According to r²SCAN, AuCu<sub>14</sub>Zn [Amm2, No. 38] has a resistivity × MFP, worst axis of 11.4 ×10⁻¹⁶ Ω m².